Computed values

Crystal	Case	Method	Remark	Surface energy σ (mean of both faces, relative to the crystal and free NH3 and H2O at 0 K) [J/m^2]	Energy with respect to the bulk monoclinic (P21/c) phase and isolated NH<sub>3</sub> and H<sub>2</sub>O molecules at 0 K [meV per cation]	Energy per O-to-NH exchange on the clean film by reaction with NH<sub>3</sub> and loss of H<sub>2</sub>O (products minus reactants) [eV]
isolated slab with 6 metal-atom layers built from bulk P21/c HfO<sub>2</sub> in the (001) orientation	2 O replaced by NH on each surface per 26 Å² cell	one-shot HSE06 on r2SCAN+rVV10 orbitals and geometries	not checked against measurements	2.78	761.5	0.954